Calculated properties

Task: estimate the HSE06 result for the point defect Os_{Ge} in rutile GeO₂ (charge 0, spin 1, about D2h symmetry, nucleus: Ge with 6 O at 1.86 to 1.91 Å, 3.46 Å from the atom with the most spin, mean of 4 alike) (remark: the isotropic part lacks core polarization).
Answer: isotropic hyperfine coupling A_iso of the ⁷³Ge nucleus -3.25 MHz and uniaxial part (A∥ − A_iso)/2 of the Ge-73 hyperfine tensor -0.21 MHz

Q: What does HSE06 give for the Ag_{Zn}-V_{Zn} associate in wurtzite ZnO (in its lowest form at each charge) (remark: not checked against measurements)?
A: The formation energy relative to the unstrained crystal at -1.5% hydrostatic volume strain, defect charge 0 is 47 meV, the formation energy relative to the unstrained crystal at +1.5% hydrostatic volume strain, defect charge 0 is -74 meV, the formation energy at -2% (001) biaxial strain relative to the unstrained crystal, q = 0 is 53 meV, the formation energy at +2% (001) biaxial strain relative to the unstrained crystal, q = 0 is -177 meV, the formation enthalpy change of the defect in charge state 0 with uniaxial loading along [100] to -1% strain, preferred orientation is -1 meV and the formation enthalpy change of the defect in charge state 0 with uniaxial loading along [100] to +1% strain, preferred orientation is -45 meV.

Task: estimate the rev-vdW-DF2 result for the reaction Rh(CH2CHCH2)(CO)2* → Rh(CH2CHCH)(CO)2* + H* on Rh(211) precovered with 7.5 O per nm² (1.07 nm² cell) (remark: this method missed its lab check on clean surfaces' barriers; the layer rearranges into a higher form than its reference, and a lower one may exist; it binds differently on the clean surface).
Answer: change in transition-state energy from the clean surface, with both energies relative to the gas 2.05 eV

Q: What does DD-PBE0 on HSE06 geometries give for the Mg_{B}-N_{B} associate in hexagonal BN (at the measured lattice, charge +2, spin 1/2, about C1 symmetry)?
A: The spin population summed over all B atoms is 0.02 electrons, the spin population summed over all Mg atoms is 0.00 electrons and the spin population summed over all N atoms is 0.98 electrons.

Task: estimate the HSE06 on r2SCAN geometries result for an O atom (bonded to 1 In and 2 Ga at 1.77 to 2.08 Å) in non-crystalline In-Ga oxide of metal composition In:Ga = 1:2 (defect-free, quenched sample 5) (remark: such values missed their lab check; a learned potential made the glass).
Answer: oxygen-17 quadrupolar coupling C_Q 4.54 MHz

Task: estimate the PW6B95-D3(BJ)//ωB97X-D3(BJ) result for the gas-phase abstraction MoH2(EtCp)2 + H → MoH2(cyclo[C(CH2CH2)CHCHCHCH])(EtCp) + H2 (remark: the same calculation in ωB97M-V missed its lab check on activation energies).
Answer: Δ‡H at 298 K (doublet PES, referenced to separated reactants) 27.2 kJ mol⁻¹

Task: estimate the PBEsol result for Cu/Nb(110), single adatom at a close-packed step (remark: the same calculation in r2SCAN+rVV10 missed its lab check on barriers).
Answer: E_d on the upper terrace (hop mechanism) 0.298 eV, migration barrier along the step bottom, by hopping 0.347 eV, interlayer hopping barrier E_a, upper step edge → lower terrace 0.639 eV, ES barrier for descent by hopping, E_saddle(step) − E_saddle(terrace) 0.454 eV, downhill exchange barrier at the step, from the upper edge 0.799 eV and Ehrlich-Schwoebel (ES) barrier, exchange mechanism, as descent saddle minus terrace saddle 0.614 eV

Q: What does PW6B95-D3(BJ)//ωB97X-D3(BJ) give for the homogeneous gas reaction of RuH₂(PF₃)₃ with N₂O yielding RuH₂(O)(PF₃)₃ and N₂ by transfer of an oxygen atom (remark: the same calculation in ωB97M-V missed its lab check on transition metals' reaction enthalpies; a species has a lower, rearranged form; a species is a high-lying triplet, not what would really form)?
A: The enthalpy change from reactants to products at 298 K is -38.8 kJ mol⁻¹.

Q: What does r²SCAN give for an O atom (bonded to 4 In; 3.95 Å from the defect) at interstitial H (charge -1; as H on metal; nearest metals In at 1.9 Å, In at 2.2 Å, Ga at 2.9 Å, Zn at 2.9 Å and In at 3.1 Å) in amorphous InGaZnO_x (In/Ga/Zn molar ratio 10/1/1) (remark: such values missed their lab check; a learned potential made the glass; usually not the lowest form at this charge; the sign means little, as η is near 1)?
A: The oxygen-17 quadrupolar coupling C_Q is 0.98 MHz and the quadrupolar asymmetry parameter η_Q is 0.93.

Task: estimate the result of a mean-field microkinetic model on r2SCAN+rVV10//rev-vdW-DF2 (worse than guessing on published processes) for thermal ALD of Ti5Si3 on Si/Ti-terminated Ti5Si3(0001) from Ti(N(CH3)2)2Cl2, then SiH2I2 (doses: 10 Pa for 2 s then 100 Pa for 10 s, with 5 s purges) (remark: this model missed its lab check; growth from the precursor alone may be false; the model has no sink for the precursor's carbon, so any that stays limits growth; some by-products' volatility is assumed; self-limited growth, off the film's composition).
Answer: net Si gain per ALD cycle at a substrate temperature of 300 °C 0.84 atoms/nm² and net Ti gain per ALD cycle at a substrate temperature of 300 °C 0.42 atoms/nm²

Q: What does r²SCAN give for an O atom (bonded to 2 Ga and 1 Zn; 3.28 Å from the defect) at an O vacancy with one H 2.6 Å away (charge -1; as H on metal; the missing O was bonded to 1 Ga and 3 Zn; the metals nearest to the vacant site are Ga at 1.5 Å, Zn at 1.7 Å, Zn at 1.8 Å, Zn at 3.0 Å and Ga at 3.3 Å) in amorphous InGaZnO_x (In/Ga/Zn molar ratio 1/3/2) (remark: not checked against measurements; a learned potential made the glass; metals trap two of the electrons, and in HSE06 such forms are almost never as stable as charge +1; without the cell's charged background, about 0.2 eV higher per unit of positive charge; with the core hole its sign may differ)?
A: The initial-state O 1s core-level binding energy shift relative to the O average in the defect-free film is 0.04 eV and the O 1s binding energy shift without final-state effects, relative to the same atom in the absence of the defect is -0.18 eV.

Task: estimate the PBEsol result for the band of the symmetric N-H stretch of hydrogen-bonded NH2 bonded to Hf and Si (one mode per cell) at the reacting site before the step N-H* + N-HfCl3* → (N)2HfCl2* + HCl (earlier: HfCl4 binds at N-H and loses Cl as HCl) on β-phase Si₃N₄ (0001) surface with areal densities of 6.0 NH₂/nm² and 6.0 NH/nm² (1.5 nm² cell) (remark: such values missed their lab check in r2SCAN+rVV10).
Answer: harmonic wavenumber 3244 cm^-1

Q: What does RPBE on rescaled r2SCAN geometries give for Br bound to the Al vacancy in cubic RuAl (Pm3̄m, #221) (Br next to 8 Ru and 6 Al, including the vacancy's formation, Br taken from Br2 gas, removed Al referred to the pure element) (remark: not checked against measurements)?
A: The heat of solution without zero-point correction is 4.49 eV and the solution energy including r2SCAN zero-point energy is 4.51 eV.

Q: What does DD-PBE0 on r2SCAN geometries give for an extra Ir atom in porous organosilicate dielectric (SiCOH) with 2 CH3 : 3 Si (charge +2, Fermi level at mid-gap, mean over cells' lowest sites) (remark: not checked against measurements; the glass is a bond-switching model; this method may prefer other sites)?
A: The E_sol vs. isolated Ir atom is 0.62 eV.

Task: estimate the r²SCAN result for an O atom (bonded to 1 In and 2 Zn; 2.87 Å from the defect) at an O vacancy with one H 2.9 Å away (charge -1; as H on metal; the missing O was bonded to 1 In and 3 Zn; the metals nearest to the vacant site are Zn at 1.5 Å, Zn at 1.6 Å, Zn at 1.9 Å, In at 2.7 Å and In at 2.9 Å) in amorphous In-Zn oxide (In:Zn = 1:2) (remark: not checked against measurements; a learned potential made the glass; metals trap two of the electrons, and in HSE06 such forms are almost never as stable as charge +1; without the cell's charged background, about 0.2 eV higher per unit of positive charge; with the core hole its sign may differ).
Answer: initial-state O 1s core-level binding energy shift relative to the O average in the defect-free film -0.19 eV and O 1s binding energy shift without final-state effects, relative to the same atom in the absence of the defect 0.17 eV

Q: What does HSE06 on r2SCAN+rVV10 geometries give for a bilayer of α-In2Se3-type Al2Se3 (fourfold side down) in AbBcA BcCaB stacking (sites lettered from the bottom, anions in capitals) (remark: not checked against measurements)?
A: The theoretical VBM–CBM gap is 0.46 eV.

Q: What does harmonic transition-state theory on optB88-vdW//rev-vdW-DF2 give for the dissociation of adsorbed HCOOH into adsorbed HCOO and H on Mo(110) at an EtCp precoverage of 2.3 nm⁻² (1.75 nm² cell) (remark: the same calculation in rev-vdW-DF2 missed its lab check on clean surfaces' barriers; any barrier to entering the layer is left out)?
A: The log10 of the reactive sticking coefficient at 300 °C, neglecting site blocking by the layer is 0.0.

Q: What does HSE06 ΔSCF on r2SCAN geometries give for the point defect Tiᵢ in 4H-SiC (4H polytype, charge +4, atom: Ti with 6 C at 1.97 to 2.44 Å and 6 Si at 2.33 to 2.48 Å, part of the defect) (remark: such values missed their lab check, which had only other elements)?
A: The Ti 2p core-level shift with respect to Ti_Si in the 0 charge state is 2.07 eV.

Task: estimate the PBEsol (partly with r2SCAN force constants) + T-matrix result for Pt on Ga's site in ZnInGaO4 (R3m) (ordered model, neutral, 1 unpaired electron) (remark: not checked against measurements; leaves out scattering by the defect's spin or reorientation; the real, disordered material conducts heat much less well).
Answer: lowest resonance frequency in phonon scattering from the phase shifts, including broad resonances 1.6 THz

Q: What does r2SCAN ΔSCF on r2SCAN+rVV10 geometries give for a surface O atom (bonded to Hf, and to O of the adsorbate; 0.1 Å below the adsorbate-free surface's top heavy atom) beside intact adsorbed RuO4 on bare m-HfO₂(001) surface (coverage 0.95 per nm²) (remark: its lab check passed, but had no case like this; the surface is metastable, as it has a lower form; a bond of the surface opens)?
A: The O 1s initial-state shift vs. the substrate line is 1.49 eV.

Q: What does HSE06 give for oxygen interstitial (O_i) in amorphous In-Zn oxide with In:Zn = 2:1 (at a site where it rests at charge 0 as a peroxide ion, with O bonded to In at 2.26 Å, In at 2.31 Å, In at 2.34 Å, and O bonded to In at 2.22 Å, In at 2.33 Å, Zn at 2.47 Å, Fermi level at the conduction band minimum, against ½O2) (remark: a learned potential made the glass; not checked against measurements, and a related check on crystals missed; a single hole may be bound too weakly; one site in one model; includes a lasting rearrangement of the glass)?
A: The defect formation energy E^f[X^q] for q = -1 is 0.24 eV.

Task: estimate the PBE0-D3(BJ)//ωB97X-D3(BJ) result for gaseous MnCp(CO)2(CNMe) (name: dicarbonyl(cyclopentadienyl)(methyl isocyanide)manganese) (remark: not checked against measurements; the ion is at best metastable; a dipole-bound anion wouldn't show in this basis).
Answer: electron affinity E(optimized neutral) − E(optimized anion) -0.05 eV

Task: estimate the r2SCAN+rVV10 result for H₂Se adsorbed on the clean m-ZrO₂(1̄11) surface (coverage 0.75 per nm², reacted: split into SeH (on Zr) and H (on O), 1 Se-H bond opened) (remark: not checked against measurements; other products may be lower).
Answer: reactive chemisorption energy, gas-phase reference (negative = exothermic) -1.66 eV

Task: estimate the RPBE//r2SCAN+rVV10 result for the ligand transfer F* + GeCl4 → Cl* + GeFCl3, which hands Cl to the added Al atom (originally bonded to 5 F) on α-AlF₃(011̄2) carrying one AlF₃ adspecies (1.92 nm² cell) (remark: r2SCAN+rVV10 missed its lab check on barriers; a higher saddle may lie on the way; a lower path may exist; the barrier may be largely the molecule's release from another site; the product has a lower form).
Answer: max_(i<j) (E_j − E_i) along the reaction path, including desorption 1.16 eV